Computed values

LAK on r²SCAN geometries predicts that an O atom (bonded to 2 In and 1 Ga; 3.01 Å from the defect) at an O vacancy holding two H (charge 0; as two H on metals; the missing O was bonded to 2 In, 1 Ga and 1 Zn; nearest metals Ga at 1.8 Å, In at 2.2 Å, In at 2.3 Å, Zn at 2.3 Å and In at 3.6 Å) in a-InGaZnO₄ obtained at a quenching rate of 270 K ps⁻¹ (remark: such values missed their lab check; a learned potential made the glass) has a ¹⁷O quadrupolar coupling constant C_Q of 4.28 MHz.